First-principles data

With rev-vdW-DF2, we obtain for a bilayer of BiTeCl (Te-Bi-Cl from the bottom) on BiTeCl (Cl-Bi-Te from the bottom) in AcB BcA stacking (sites lettered from the bottom, anions in capitals) (remark: not checked against measurements; sensitive to the choice of valence shells) an energy relative to AcB CaB stacking of 107.01 meV per unit cell and a vertical separation between the closest atomic planes of neighboring layers of 4.019 Å.